Formula & Symmetry & Method & Remark & Result \\
\hline
Zn$_{2}$TeSe & P$\bar{4}$m2 & DFT-PBE & - & V/N 26.5 Å³/atom \\
VCd3 & I4/mmm & PET-OMat-S (machine-learned potential) & doubtful: it relaxed to a cell whose proportions differ from the given one's by over 8% & ΔH$_{f}$ 0.28 eV atom⁻¹ \\